DFT results

crystal	system	method	result
initially bare Ru(0001), then modified (added Cl: 1.3 per nm²)	recoil ejection of Cl from the surface, kick along the outward normal to the Cl atom, which has 3 Cl-Ru bonds to the surface and is outermost, 0.76 nm² cell at 0 K, one trajectory after a recoil of 4.048 eV	r2SCAN molecular dynamics	displacement of Cl along the outward surface normal after 12.99 fs 0.59 Å; displacement of Cl along the outward surface normal after 24.35 fs 1.03 Å; displacement of Cl along the outward surface normal after 40.87 fs 1.56 Å; displacement of Cl along the outward surface normal after 62 fs 2.09 Å; displacement of Cl along the outward surface normal after 83.69 fs 2.52 Å
Si(100)-(2×1) surface with one OH and one H per dimer (all OH on one side of the dimer row) after substitution of Cl for OH at 0.8 sites/nm²	recoil ejection of Cl from the surface, Cl coordinated to 1 Si of the surface and sitting 0.14 Å below the top atom, one run after a 4.953 eV kick straight out along the normal, lateral cell area 1.18 nm², 0 K	r2SCAN molecular dynamics	displacement of Cl along the outward surface normal after 10.3 fs 0.52 Å; displacement of Cl along the outward surface normal after 22.3 fs 1.03 Å; displacement of Cl along the outward surface normal after 35.8 fs 1.52 Å; displacement of Cl along the outward surface normal after 53.8 fs 2.03 Å; displacement of Cl along the outward surface normal after 74.8 fs 2.52 Å